Calculated properties

DFT (r2SCAN) run on tantalum metal (Ta) (#136), Rh at a substitutional site, the lowest of the inequivalent sites finished: Bader charge on Rh = -1.72 e, atomic magnetic moment of rhodium = 0 Bohr magnetons, defect relaxation volume = -6.0 Å3, minimum Rh-Ta distance = 2.63 Å
DFT (r2SCAN) run on tungsten monocarbide (WC) (#187), Be impurity, rich limits set by the pure elements or spontaneous vacancies, ignoring other compounds (remark: not checked against measurements) finished: Q_int (equilibrium, W-rich, from the most stable site) = 5.53 eV, Q_int (equilibrium, C-rich, from the most stable site) = 5.53 eV
ωB97M-V/C-PCM//B3LYP-D4 run on aqueous cleavage of the Sn-O bond of Sn(OH)3-OZn(OH)(H2O)2 (a cluster model of an oxide of In, Ga, Zn or Sn, such as IGZO or ITO) by HF with H3O⁺, 3 further explicit waters, etchant at 1 mol/L, its parts already together, a path on which the metal first binds the new group (remark: this method missed its lab check; includes the metal's uptake of water; the metal may hold too few waters; forms with a further bridge, which can be much lower, were left out) finished: Gibbs free energy of the product complex relative to the separated reactants at 25 °C = -209.2 kJ/mol
LAK ΔSCF on r2SCAN geometries run on indium gallium oxide (amorphous, 1 In per 1 Ga), Ga atom (neighbours O at 1.82, 1.91, 1.94 and 2.03 Å; H at 1.62 Å; nearest metal Ga at 2.99 Å; 1.62 Å from the defect) at interstitial H (charge -1; as H on metal; nearest metals Ga at 1.6 Å, In at 2.0 Å, Ga at 2.7 Å, In at 2.7 Å and Ga at 3.3 Å) (remark: not checked against measurements; a learned potential made the glass; usually not the lowest form at this charge; without the cell's charged background, about 0.2 eV higher per unit of positive charge) finished: ΔBE(Ga 2p) relative to the Ga mean in the defect-free film = -0.36 eV
DFT (r2SCAN) run on hexagonal gallium(III) nitride, complex of Mn substituting for Ga and Si substituting for Ga, charge 0, Cs symmetry, local vibrational mode: the 5th highest of 8, mostly of atoms other than the defect's Si, in a phonon gap (remark: its lab check passed, but had no case like this) finished: harmonic frequency = 494 cm^-1, harmonic frequency ω with nitrogen-15 substituted for one nitrogen-14 atom at a distance of 1.74 Å from the defect's silicon = 484 cm^-1
LAK on r2SCAN geometries run on indium zinc oxide (amorphous, 1 In per 5 Zn), Zn atom (bonded to 3 O; 3.45 Å from the defect) at an O vacancy (charge +2; the missing O was bonded to 4 Zn; nearest metals Zn at 1.9 Å, Zn at 2.2 Å, Zn at 2.5 Å, Zn at 2.5 Å and Zn at 3.3 Å) (remark: such values missed their lab check; a learned potential made the glass) finished: C_Q(⁶⁷Zn) = 53.8 MHz
optB88-vdW//rev-vdW-DF2 run on reaction Ru(Me-amd)2(CO)2* → Ru(CH3NC(CH3)NCH2)(Me-amd)(CO)2* + H* on Ru(10-15) precovered with 5.9 Al per nm², 1.69 nm² cell, Me-amd: N,N'-dimethylacetamidinate (remark: the same calculation in rev-vdW-DF2 missed its lab check on clean surfaces' barriers; it binds differently on the clean surface) finished: transition-state energy relative to that on the clean surface, both referenced to the gas phase = 1.25 eV
DFT (r2SCAN) run on wurtzite beryllia, complex of B substituting for Be and B substituting for Be, charge -2, C1 symmetry, atom: the defect's B with the shorter distance to its nearest O, with 2 O, 1 B and 2 Be as neighbours finished: highest local vibrational mode (LVM) frequency with only this atom allowed to move = 1126 cm^-1, Einstein-oscillator wavenumber ν̃_E for one atom vibrating along its second-stiffest axis in an otherwise rigid lattice = 792 cm^-1, lowest vibrational wavenumber from the single-atom partial Hessian (all other atoms frozen) = 664 cm^-1
binary-encounter-Bethe (BEB) theory on G0W0 levels//ωB97X-D3(BJ) run on gaseous SrBr2, name: strontium dibromide (remark: not checked against measurements) finished: total ionization cross section at an incident electron energy of 10 eV = 0.00771 Å², total ionization cross section at an incident electron energy of 12 eV = 1.88 Å², total ionization cross section at an incident electron energy of 15 eV = 4.82 Å², total ionization cross section at an incident electron energy of 20 eV = 8.26 Å², total ionization cross section at an incident electron energy of 30 eV = 11.9 Å², total ionization cross section at an incident electron energy of 50 eV = 13.6 Å²
DFT-PBEsol run on gallium(III) antimonide (GaSb) (#216), under a constant hydrostatic tension of 2 GPa, in tension along [111], other stresses relaxed, stress and strain counted from the hydrostatic state finished: true stress at 15% elongation = 7.48 GPa, true stress at 16.2% elongation = 7.37 GPa, true stress at 17.5% elongation = 7.06 GPa
r2SCAN on HSE06 geometries run on monoclinic hafnium dioxide, complex of Mg substituting for Hf and a Li interstitial defect, charge 0, spin 1/2, about C1 symmetry, nucleus: O with 1 Li at 1.97 Å and 3 Hf at 2.08 to 2.25 Å, 2.63 Å from the atom with the most spin (remark: this charge is never the stable one; the sign means little, as η is near 1) finished: ¹⁷O quadrupole coupling constant = 1.79 MHz
optB88-vdW//rev-vdW-DF2 run on reaction Pt(MeCp)(CH3)3(g) + 9 HCOOH(g) → Pt(s) + 18 CO(g) + 17 H2(g) (remark: this method missed its lab check, putting depositions too far uphill) finished: reaction energy without zero-point or thermal corrections = 20.47 eV, ΔG at 200 °C with each gas at 1 bar = 0.15 eV, ΔG at 300 °C with each gas at 1 bar = -3.21 eV, ΔG at 400 °C with each gas at 1 bar = -6.59 eV
HISS run on an O vacancy near the interface of amorphous Al2O3 on β-Ga2O3(-201), 0.7 Å into the amorphous Al2O3 from interface 2, total charge +2, reaction: H in the O vacancy + H on a nearby anion → the vacancy + H2 (remark: one path at one site in one model; not checked against measurements) finished: barrier height for the reverse reaction = 0.22 eV
PBEsol on HSE06 geometries run on alpha-aluminium oxide (#167), Rh interstitial defect, charge 0, spin 1/2, about C1 symmetry, nucleus: O with 4 Al at 1.89 to 2.01 Å and 1 Rh at 2.41 Å, 2.41 Å from the atom with the most spin (remark: the sign means little, as η is near 1) finished: ¹⁷O quadrupole coupling constant = -1.36 MHz
r2SCAN+rVV10 run on otherwise clean AlN(10-10), reaction In(CH3)2* → InCH3* + CH3* (decomposition of an adsorbed fragment; the group's CH3 moves to a surface Al atom that is three or more bonds from its site, and its In atom bonds to a surface N atom that is two bonds from its site) at two bonded surface atoms (Al-H and N-In(CH3)2), 1.23 nm² cell finished: new C-Al bond length in the product = 2.00 Å, new In-N bond length in the product = 2.44 Å
harmonic transition-state theory on rev-vdW-DF2 run on reaction Si2H6* → SiH3SiH2* + H* on Si-terminated CoSi2(111) precovered with 2.7 Me-amd per nm², 1.49 nm² cell, Me-amd: N,N'-dimethylacetamidinate (remark: this method missed its lab check on clean surfaces' barriers; the layer rearranges into a lower form than its reference; the layer rearranges into a higher form than its reference, and a lower one may exist; the layer has a lower arrangement that the search missed) finished: base-10 logarithm of the per-site reverse rate constant in s⁻¹ at 300 °C and unit coverages = 3.8
DFT (r2SCAN) run on amorphous Ga-Zn oxide (Ga:Zn = 1:5), Ga atom (bonded to 4 O; 2.72 Å from the defect) at an O vacancy (charge +2; the missing O was bonded to 1 Ga and 2 Zn; nearest metals Zn at 2.2 Å, Zn at 2.3 Å, Ga at 2.7 Å, Ga at 3.1 Å and Zn at 3.3 Å) (remark: not checked against measurements; a learned potential made the glass; includes a lasting rearrangement of the glass; without the cell's charged background, about 0.2 eV higher per unit of positive charge; with the core hole its sign may differ) finished: Ga 1s XPS binding energy shift (initial-state approximation) referenced to the mean of all Ga sites in the defect-free film = -0.02 eV, initial-state chemical shift of the Ga 1s XPS binding energy from the same atom's defect-free value = 0.10 eV
RPBE ΔSCF on r2SCAN+rVV10 geometries run on bare TiN(100), C atom (in C6H18N3Zr; bonded to 3 H and N; one of 6 alike) of the adsorbed product of the step Zr(NMe2)4 → Zr(NMe2)3* + NMe2*, coverage 0.86 per nm² (remark: its lab check passed, but had no case like this; the program warned about the relaxation's electronic state; the product may have lower forms; the hole is probably overscreened in this small cell) finished: C 1s binding energy (referenced to the Fermi level, calibrated to one measured line) = 286.48 eV
DFT (r2SCAN) run on gallium zinc oxide (amorphous, 2 Ga per 1 Zn), Zn atom (bonded to 6 O; 3.92 Å from the defect) at an O vacancy with one H 2.5 Å away (charge -1; as H on metal; the missing O was bonded to 2 Ga and 2 Zn; the metals nearest to the vacant site are Zn at 1.6 Å, Ga at 2.1 Å, Ga at 2.2 Å, Zn at 2.4 Å and Ga at 3.6 Å) (remark: not checked against measurements; a learned potential made the glass; metals trap two of the electrons; without the cell's charged background, about 0.2 eV higher per unit of positive charge; with the core hole its sign may differ) finished: Zn 1s XPS binding energy shift (initial-state approximation) referenced to the mean of all Zn sites in the defect-free film = -0.36 eV, initial-state chemical shift of the Zn 1s XPS binding energy from the same atom's defect-free value = -0.01 eV
DD-RSH-CAM run on ordered Sc0.125Al0.875N (#8), Cl interstitial defect, an ordered alloy (remark: a lower state may be missing; a charge may not be stable; the guest may have taken a host atom's site; a further charge may be stable; this method missed its lab check) finished: most positive stable charge = 3 e
DFT (r2SCAN) run on Zn at the fcc Cu Σ7(111) twist grain boundary, substituting on the most open Cu site, one solute atom per 1.16 nm² (remark: this method missed its lab check) finished: E_seg relative to a substitutional site in bulk Cu (negative if bound) = -0.06 eV
HSE06 on r2SCAN geometries run on amorphous MgAl2O4 with one added Ir atom, charge +2, Fermi level at mid-gap, mean over cells' lowest sites (remark: not checked against measurements; a learned potential made the glass) finished: formation energy with μ_Ir set to the energy of an isolated Ir atom = -2.24 eV
HSE06 on r2SCAN geometries run on non-crystalline In–Ga–Zn oxide with [In]:[Ga]:[Zn] = 3:1:1, O atom (bonded to 2 In and 1 Ga at 1.85 to 2.14 Å), defect-free, quenched sample 5 (remark: such values missed their lab check; a learned potential made the glass) finished: electric quadrupole coupling constant C_Q of the O-17 nucleus = 5.36 MHz
RPBE on r2SCAN+rVV10 geometries run on single V atom on S-deficient freestanding monolayer 1T-TiS2, with a closest pair of S atoms removed from the top and bottom surfaces (remark: not checked against measurements; the empty opening is metastable; assumes that the spin changes freely) finished: activation energy for penetration of the sheet from the site where it lands = 1.05 eV